According to r2SCAN, BaPd2In5 (space group Immm) has a modulus of the palladium nuclear quadrupole coupling e²Qq/h of 12.1 MHz and a highest nuclear quadrupole resonance frequency of palladium of 3.62 MHz.
At the r2SCAN level, IrZnGa2 (space group Cmcm) shows a modulus of the gallium nuclear quadrupole coupling e²Qq/h of 28.8 MHz and a highest nuclear quadrupole resonance frequency of gallium of 14.6 MHz.
At the r2SCAN level, orthorhombic Nb-Cr-Ni compound NbCrNi6 (space group Pmm2) shows a modulus of the chromium nuclear quadrupole coupling e²Qq/h of 5.17 MHz and a highest nuclear quadrupole resonance frequency of chromium of 2.59 MHz.
According to r2SCAN, monoclinic BaAlTaO5 (barium aluminum tantalum oxide) (space group C2/c) has a modulus of the aluminum nuclear quadrupole coupling e²Qq/h of 2.30 MHz, a highest nuclear quadrupole resonance frequency of aluminum of 0.652 MHz, a principal component of the electric field gradient at the tantalum site of 19.8 ×10²¹ V/m², an EFG asymmetry (Ta) of 0.70, a modulus of the tantalum nuclear quadrupole coupling e²Qq/h of 1519 MHz and a highest nuclear quadrupole resonance frequency of tantalum of 309 MHz.
At the r2SCAN level, rhombohedral NaLi3FeH6 (sodium lithium iron hydride) (space group R-3m) shows a modulus of the hydrogen nuclear quadrupole coupling e²Qq/h of 0.052 MHz and a highest nuclear quadrupole resonance frequency of hydrogen of 0.043 MHz.
At the r2SCAN+rVV10 level, orthorhombic NaLiCaI4 (sodium lithium calcium iodide) (space group Imma) shows a modulus of the lithium nuclear quadrupole coupling e²Qq/h of 0.033 MHz, a highest nuclear quadrupole resonance frequency of lithium of 0.018 MHz, a principal component of the electric field gradient at the calcium site of -0.85 ×10²¹ V/m², an EFG asymmetry (Ca) of 0.06, a modulus of the calcium nuclear quadrupole coupling e²Qq/h of 0.839 MHz and a highest nuclear quadrupole resonance frequency of calcium of 0.180 MHz.
According to r2SCAN+rVV10, Cs5SbSe4Br2 (space group Amm2) has a modulus of the bromine nuclear quadrupole coupling e²Qq/h of 22.9 MHz and a highest nuclear quadrupole resonance frequency of bromine of 11.5 MHz.
According to r2SCAN, orthorhombic LuNiGe3 (lutetium nickel germanide) (space group Cmmm) has a modulus of the nickel nuclear quadrupole coupling e²Qq/h of 11.9 MHz and a highest nuclear quadrupole resonance frequency of nickel of 6.01 MHz.
At the r2SCAN level, LaCoNiSi2 (space group I-4m2) shows a modulus of the cobalt nuclear quadrupole coupling e²Qq/h of 35.6 MHz, a highest nuclear quadrupole resonance frequency of cobalt of 7.62 MHz, a principal component of the electric field gradient at the nickel site of -2.81 ×10²¹ V/m², an EFG asymmetry (Ni) of 0.00, a modulus of the nickel nuclear quadrupole coupling e²Qq/h of 11.0 MHz and a highest nuclear quadrupole resonance frequency of nickel of 5.50 MHz.
According to r2SCAN+rVV10, triclinic C14H11FN2OS (space group P-1) has a modulus of the sulfur nuclear quadrupole coupling e²Qq/h of 33.7 MHz, a highest nuclear quadrupole resonance frequency of sulfur of 18.9 MHz, a principal component of the electric field gradient at the fluorine site of 27.4 ×10²¹ V/m² and an EFG asymmetry (F) of 0.18.
At the r2SCAN level, tetragonal Ru-Ir-Cu compound RuIr6Cu (space group P4/mmm) shows a modulus of the copper nuclear quadrupole coupling e²Qq/h of 9.31 MHz and a highest nuclear quadrupole resonance frequency of copper of 4.66 MHz.
At the r2SCAN level, orthorhombic BaMgGa2Si (barium magnesium gallium silicide) (space group Imm2) shows a modulus of the magnesium nuclear quadrupole coupling e²Qq/h of 4.72 MHz, a highest nuclear quadrupole resonance frequency of magnesium of 1.41 MHz, a principal component of the electric field gradient at the silicon site of -4.97 ×10²¹ V/m² and an EFG asymmetry (Si) of 0.34.